Calculated properties

A 2D sheet of platinum(IV) selenide (PtSe₂) was studied in PBE (remark: doubtful: the average over energy may be far from the value at the Fermi level itself, and can even change the other way), where its electronic density of states near the Fermi level (within about 0.4 eV) equals 0.012 states/eV per atom.
Within PBE, ZrTa₂C₃ [Pmmn] (remark: doubtful) is found to have an electronic density of states near the Fermi level (within about 0.4 eV) of 0.286 states/eV per atom.
Within rSCAN, Au(Pt) in NiAs-type PtSn (1 in 16) is found to have an electronic density of states near the Fermi level (within about 0.4 eV) of 0.347 states/eV per atom.
V(Si)⁰ in MoGeSi [I4mm] (27-atom cell) was studied in PBEsol, where its electronic density of states near the Fermi level (within about 0.4 eV) equals 0.400 states/eV per atom.
Within PBE, Ta substituting for Zr in rock-salt ZrC [Fm-3m] (25% Ta) is found to have an electronic density of states near the Fermi level (within about 0.4 eV) of 0.219 states/eV per atom.
Within PBEsol, Agᵢ⁰ in elemental silver (Ag) (27-atom cell) (remark: doubtful) is found to have an electronic density of states near the Fermi level (within about 0.4 eV) of 0.290 states/eV per atom.
Within PBEsol, In(Ag) (next to 2 Ag, 2 Cu, 4 Ni and 4 Sn) in AgCuNiSn [Pm] (12.5% In) is found to have an electronic density of states near the Fermi level (within about 0.4 eV) of 0.426 states/eV per atom.
A neutral Ti vacancy in HfTiSe4 [P-3m1] (24-atom cell) was studied in LDA, where its electronic density of states near the Fermi level (within about 0.4 eV) equals 0.384 states/eV per atom.
ZrTiCu2 [Cm] was studied in LDA, where its electronic density of states near the Fermi level (within about 0.4 eV) equals 1.072 states/eV per atom.
Within LDA, Mg2SnPBr3 [P4/mmm] is found to have an electronic density of states near the Fermi level (within about 0.4 eV) of 0.128 states/eV per atom.
Within PBEsol, N substituting for O (next to 3 Ir) in WIr3O8 [R-3] (6.25% N) is found to have an electronic density of states near the Fermi level (within about 0.4 eV) of 0.252 states/eV per atom.
Within PBE, V(In)⁰ (site 2 of 5) in Pt₃In₅Al [P3m1] (36-atom cell) is found to have an electronic density of states near the Fermi level (within about 0.4 eV) of 0.397 states/eV per atom.
B(N) (next to 6 Nb) in ordered Ta₀.₂₅Nb₀.₇₅N [P6̄m2] (1 in 16) was studied in r²SCAN (remark: doubtful), where its electronic density of states near the Fermi level (within about 0.4 eV) equals 0.217 states/eV per atom.
dhcp copper was studied in LDA, where its electronic density of states near the Fermi level (within about 0.4 eV) equals 0.284 states/eV per atom.
Within r²SCAN, P(Ge) in ordered Sn₀.₅Ge₀.₅ [P6₃mc] (1 in 18) (remark: doubtful) is found to have an electronic density of states near the Fermi level (within about 0.4 eV) of 0.126 states/eV per atom.
Within vdW-DF-C09, C(N) in ordered Hf₀.₅Zr₀.₅N [P6̄m2] (25% C) is found to have an electronic density of states near the Fermi level (within about 0.4 eV) of 0.259 states/eV per atom.